DFT results

- MgGeSb2 (I-42d), interstitial H: r2SCAN+rVV10 with HSE06 band edges zero phonon line (electron capture at charge 0) 0.82 eV, relaxation energy (electron capture at charge 0) 0.94 eV
- alumotantite (AlTaO₄), interstitial hydrogen: r2SCAN with HSE06 band edges (remark: further charges may be stable) zero phonon line (hole capture at charge 0) 4.46 eV, relaxation energy (hole capture at charge 0) 0.89 eV, mean phonon energy (hole capture at charge 0) 93 meV, lower bound on the Huang Rhys factor (hole capture at charge 0) 9.6, classical barrier to nonradiative capture (hole capture at charge 0) 3.60 eV, emission peak if radiative (hole capture at charge 0) 3.57 eV